Compound, Symmetry, System, Method, Remark, Result
Re2TeSe3, P-1, -, r²SCAN+rVV10, -, ΔH_f -0.36 eV per atom
yttrium(III) selenide (Y2Se3), Fddd, arsenic at the selenium position, "r²SCAN+rVV10, against HSE06's band edges", -, "trap depth of the deepest defect level, relative to the nearest band edge 0.89 eV; dopant acceptor ionisation energy (E_a − E_v) 0.89 eV"
RhBe, Pm-3m, -, GGA-PBE, -, mean atomic volume 10.7 Å³/atom
SrBr2·2H2O, C2/c, -, DD-r²SCANH with spin-orbit coupling, -, computed band gap E_g 7.10 eV
LaYTe3, Fddd, -, r²SCAN+rVV10, -, volumetric mass density 5.44 g/cm3; energy relative to competing phases 65 meV/atom; energy of cohesion 4.94 eV per atom
Cs2KGaF6:Cr3+ (1 GPa), -, -, "embedded-cluster CASCI(3,5) on r²SCAN orbitals", -, ⁴A_2 → ²E transition energy 1.971 eV; ΔE_Stokes of ⁴T_2 0.338 eV; luminescence energy 1.425 eV
Ir3Zn on Os-covered Ir(111) with an applied strain of +2% at 210 °C, -, -, RPBE harmonic vibrations, -, adsorbate–substrate stretch frequency of on-top CO 499 1/cm; C–O stretching frequency of atop CO 2019 1/cm
AcAuZn, P63/mmc, -, r2SCAN meta-GGA, -, volumetric mass density 10.65 g/cm3; energy relative to competing phases -13 meV/atom; energy of cohesion 3.51 eV per atom; DOS at the Fermi level 0.67 per eV per atom
AlH3, R-3c, interstitial H, HSE06 hybrid DFT, -, HSE06 defect acceptor level above the VBM 3.44 eV
"4H-SiC, doped with 10^16.2 cm⁻³ Al, grown at 1400 °C with anion share 0.9 and 10^−4 bar of hydrogen, annealed at 1250 °C", -, -, VASP (PBEsol), "hydrogen from H2 or its compound with the anion, whichever gives it the lower chemical potential", log10 p (cm^-3) 16.10; base-10 logarithm of the equilibrium solubility in cm⁻³ 19.83; dopant supersaturation -1.63 eV
F–Si–S–Si–OH dimers, -, -, GGA-PBE, -, ΔE(strain + steric) 0.31 eV per dimer; ionization energy E_I 5.49 eV
Rh2In2Sn, P3m1, -, r2SCAN meta-GGA, -, net spin moment 0.00 μB/atom
"GaSe, doped with 10^18.31 cm⁻³ P, grown at 620 °C with anion share 1", -, -, VASP (PBEsol with hybrid band edges), -, log10 p (cm^-3) 15.89; decimal logarithm of the compensation charge density in cm⁻³ 17.1; dopant supersaturation 0.496 eV
WIr (100), P4/mmm, -, GGA-PBE, -, vacuum work function 4.56 eV
tantalum oxynitride (TaON), R-3m, -, r²SCAN+D4, -, volumetric mass density 9.92 g/cm3; energy relative to competing phases 392 meV/atom
La2Ru2Ag (105), I4/mmm, -, GGA-PBE, perhaps lowered by a distortion, surface energy per unit area 0.15 J m-2
L21 Co2VAl, -, -, r2SCAN meta-GGA, -, mean atomic volume 11.7 Å³/atom
"WS2 with 10^18.5 niobium dopant atoms per cubic centimetre, synthesized at 1100 °C with the anion share set to 0.7", -, -, our DFT code (r²SCAN), an upper limit, decimal logarithm of the compensation charge density in cm⁻³ 12
orthorhombic lanthanum indate, -, -, HSE06 hybrid DFT, -, computed band gap E_g 4.31 eV
Ga3InP3As on −0.4%-strained GaAs (cation first), -, -, HSE06 with PBE spin-orbit shift and PBE potential alignment, positive if it keeps its carrier in the second material, ΔE_v 0.275 eV; offset between the conduction band minima 0.0926 eV
2H-lead iodide (0001), -, -, band alignment in G0W0 (on r²SCAN's bands), -, "IP (G0W0, most stable surface) 7.34 eV; EA (G0W0) 3.85 eV"
PbBiReO7, P-3, -, r²SCAN+rVV10, -, ΔH_f -1.42 eV per atom
CsRbPtGe, P3m1, -, r²SCAN+rVV10, -, bulk modulus of elasticity 28 GPa; rigidity modulus 11 GPa; elastic modulus 29 GPa
MgBeTe2, I-42d, -, r²SCAN+rVV10, -, volumetric mass density 4.35 g/cm3; energy relative to competing phases 37 meV/atom; energy of cohesion 3.37 eV per atom
YAuS2, P63/mmc, -, r²SCAN+rVV10, -, mean atomic volume 26.3 Å³/atom
ZrGeTe (001), I4/mmm, -, r²SCAN+rVV10, -, surface energy per unit area 0.31 J m-2
Zn2GaSe3Br, P1, -, DFT-LDA, -, ΔH_f -0.66 eV per atom
TlSbF8, P21, -, r²SCAN+rVV10, -, volumetric mass density 4.68 g/cm3; energy of cohesion 3.50 eV per atom
"Ge, doped with 10^19 cm⁻³ Ga, grown at 600 °C", -, -, VASP (PBEsol with hybrid band edges), "in holes, at the solubility limit", log10 of the doping limit in cm⁻³ 20.39
"GeSi (1.05 µm, 1e15 cm⁻³ doping)", -, -, "PBE bands matched to HSE06, with golden-rule ionisation and PBE phonon scattering in an energy-diffusion equation", -, field required for a hole-initiated impact ionization coefficient of 10⁴/cm 0.285 MV/cm
hexagonal magnesium boron nitride, -, -, "the study of doping limits (r²SCAN, against HSE06's band edges)", -, VBM-referenced Fermi energy at the hole-doping limit 0.42 eV; n-type Fermi-level limit below E_C -1.20 eV
Bi2CoAlO6, R3, -, r²SCAN+U, -, electronic part of the relative permittivity (ε_el) 6.54; lowest optical phonon frequency at Γ 83 1/cm; highest optical phonon frequency for q → 0 including the nonanalytic term 719 1/cm